DFT results

We ran DD-r2SCANH with spin-orbit coupling on rhombohedral TlBa2TaO6 (R-3, #148) and found that its theoretical VBM–CBM gap is 4.41 eV.